Computed values

r²SCAN run on orthorhombic Sr2Ni5Ga4 [Fmmm, no. 69] finished: ratio of absorption cross-section to particle volume for a small sphere suspended in water at wavelengths of 400 to 700 nm = 23 μm²/μm³, ratio of absorption cross-section to particle volume for a small sphere suspended in water at wavelengths of 700 to 1350 nm = 5.6 μm²/μm³
r²SCAN run on cubic YbSiO3 [Pm-3m, no. 221] finished: ratio of absorption cross-section to particle volume for a small sphere suspended in water at wavelengths of 400 to 700 nm = 4.0 μm²/μm³, ratio of absorption cross-section to particle volume for a small sphere suspended in water at wavelengths of 700 to 1350 nm = 1.6 μm²/μm³
r²SCAN run on monoclinic Y4CNSe2 [P2/m, no. 10] finished: ratio of absorption cross-section to particle volume for a small sphere suspended in water at wavelengths of 400 to 700 nm = 10 μm²/μm³, ratio of absorption cross-section to particle volume for a small sphere suspended in water at wavelengths of 700 to 1350 nm = 13 μm²/μm³
r²SCAN run on La2CuGe3 [P-6m2] finished: ratio of absorption cross-section to particle volume for a small sphere suspended in water at wavelengths of 400 to 700 nm = 16 μm²/μm³, ratio of absorption cross-section to particle volume for a small sphere suspended in water at wavelengths of 700 to 1350 nm = 5.0 μm²/μm³
r²SCAN run on tetragonal MgNiGe [I4/mmm, no. 139] finished: ratio of absorption cross-section to particle volume for a small sphere suspended in water at wavelengths of 400 to 700 nm = 23 μm²/μm³, ratio of absorption cross-section to particle volume for a small sphere suspended in water at wavelengths of 700 to 1350 nm = 6.6 μm²/μm³
r²SCAN run on orthorhombic ZrNb5 [Cmmm, no. 65] finished: ratio of absorption cross-section to particle volume for a small sphere suspended in water at wavelengths of 400 to 700 nm = 15 μm²/μm³, ratio of absorption cross-section to particle volume for a small sphere suspended in water at wavelengths of 700 to 1350 nm = 3.7 μm²/μm³
r²SCAN run on tetragonal YSc2Ag [P4mm, no. 99] finished: ratio of absorption cross-section to particle volume for a small sphere suspended in water at wavelengths of 400 to 700 nm = 25 μm²/μm³, ratio of absorption cross-section to particle volume for a small sphere suspended in water at wavelengths of 700 to 1350 nm = 6.6 μm²/μm³
r²SCAN run on tetragonal ScAg2In4 [P4/mmm, no. 123] finished: ratio of absorption cross-section to particle volume for a small sphere suspended in water at wavelengths of 400 to 700 nm = 13 μm²/μm³, ratio of absorption cross-section to particle volume for a small sphere suspended in water at wavelengths of 700 to 1350 nm = 4.1 μm²/μm³
r²SCAN run on rhombohedral CaCu2Ga [R-3m, no. 166] finished: ratio of absorption cross-section to particle volume for a small sphere suspended in water at wavelengths of 400 to 700 nm = 39 μm²/μm³, ratio of absorption cross-section to particle volume for a small sphere suspended in water at wavelengths of 700 to 1350 nm = 3.0 μm²/μm³
r²SCAN run on cubic Mg8Sn4Bi [Pm-3m, no. 221] finished: ratio of absorption cross-section to particle volume for a small sphere suspended in water at wavelengths of 400 to 700 nm = 8.4 μm²/μm³, ratio of absorption cross-section to particle volume for a small sphere suspended in water at wavelengths of 700 to 1350 nm = 8.3 μm²/μm³
r²SCAN run on tetragonal Rh6IrCu [P4/mmm, no. 123] finished: ratio of absorption cross-section to particle volume for a small sphere suspended in water at wavelengths of 400 to 700 nm = 7.0 μm²/μm³, ratio of absorption cross-section to particle volume for a small sphere suspended in water at wavelengths of 700 to 1350 nm = 1.4 μm²/μm³
r²SCAN run on La2RhCuGe2 [P-6m2] finished: ratio of absorption cross-section to particle volume for a small sphere suspended in water at wavelengths of 400 to 700 nm = 21 μm²/μm³, ratio of absorption cross-section to particle volume for a small sphere suspended in water at wavelengths of 700 to 1350 nm = 5.3 μm²/μm³
r²SCAN run on rhombohedral La3Pd7B2 [R-3m, no. 166] finished: ratio of absorption cross-section to particle volume for a small sphere suspended in water at wavelengths of 400 to 700 nm = 15 μm²/μm³, ratio of absorption cross-section to particle volume for a small sphere suspended in water at wavelengths of 700 to 1350 nm = 5.3 μm²/μm³
r²SCAN run on orthorhombic Sc6MgAg5 [Immm, no. 71] finished: ratio of absorption cross-section to particle volume for a small sphere suspended in water at wavelengths of 400 to 700 nm = 26 μm²/μm³, ratio of absorption cross-section to particle volume for a small sphere suspended in water at wavelengths of 700 to 1350 nm = 10 μm²/μm³
r²SCAN run on cubic AgV4S8 [F-43m, no. 216] finished: ratio of absorption cross-section to particle volume for a small sphere suspended in water at wavelengths of 400 to 700 nm = 13 μm²/μm³, ratio of absorption cross-section to particle volume for a small sphere suspended in water at wavelengths of 700 to 1350 nm = 6.2 μm²/μm³
r²SCAN run on orthorhombic Sr2Pt2Au [Immm, no. 71] finished: ratio of absorption cross-section to particle volume for a small sphere suspended in water at wavelengths of 400 to 700 nm = 18 μm²/μm³, ratio of absorption cross-section to particle volume for a small sphere suspended in water at wavelengths of 700 to 1350 nm = 8.1 μm²/μm³
r²SCAN run on La3Ga3Al8 [Immm] finished: ratio of absorption cross-section to particle volume for a small sphere suspended in water at wavelengths of 400 to 700 nm = 11 μm²/μm³, ratio of absorption cross-section to particle volume for a small sphere suspended in water at wavelengths of 700 to 1350 nm = 3.6 μm²/μm³
r²SCAN run on tetragonal Rh5Zn2SnB2 [P4/mbm, no. 127] finished: ratio of absorption cross-section to particle volume for a small sphere suspended in water at wavelengths of 400 to 700 nm = 16 μm²/μm³, ratio of absorption cross-section to particle volume for a small sphere suspended in water at wavelengths of 700 to 1350 nm = 5.6 μm²/μm³
r²SCAN run on monoclinic Zr2Rh4In3 [C2/m, no. 12] finished: ratio of absorption cross-section to particle volume for a small sphere suspended in water at wavelengths of 400 to 700 nm = 11 μm²/μm³, ratio of absorption cross-section to particle volume for a small sphere suspended in water at wavelengths of 700 to 1350 nm = 4.8 μm²/μm³
r²SCAN run on orthorhombic Y5RhGa2 [Pbam, no. 55] finished: ratio of absorption cross-section to particle volume for a small sphere suspended in water at wavelengths of 400 to 700 nm = 20 μm²/μm³, ratio of absorption cross-section to particle volume for a small sphere suspended in water at wavelengths of 700 to 1350 nm = 5.8 μm²/μm³
r²SCAN run on hexagonal HfNbSnC [P63mc, no. 186] finished: ratio of absorption cross-section to particle volume for a small sphere suspended in water at wavelengths of 400 to 700 nm = 14 μm²/μm³, ratio of absorption cross-section to particle volume for a small sphere suspended in water at wavelengths of 700 to 1350 nm = 6.1 μm²/μm³
r²SCAN run on tetragonal Ta2VRh9 [P4/mmm, no. 123] finished: ratio of absorption cross-section to particle volume for a small sphere suspended in water at wavelengths of 400 to 700 nm = 7.2 μm²/μm³, ratio of absorption cross-section to particle volume for a small sphere suspended in water at wavelengths of 700 to 1350 nm = 2.6 μm²/μm³
r²SCAN run on YPd2 [P6/mmm] finished: ratio of absorption cross-section to particle volume for a small sphere suspended in water at wavelengths of 400 to 700 nm = 13 μm²/μm³, ratio of absorption cross-section to particle volume for a small sphere suspended in water at wavelengths of 700 to 1350 nm = 6.4 μm²/μm³
r²SCAN run on cubic Ta3CuAl2C [Fd-3m, no. 227] finished: ratio of absorption cross-section to particle volume for a small sphere suspended in water at wavelengths of 400 to 700 nm = 14 μm²/μm³, ratio of absorption cross-section to particle volume for a small sphere suspended in water at wavelengths of 700 to 1350 nm = 4.1 μm²/μm³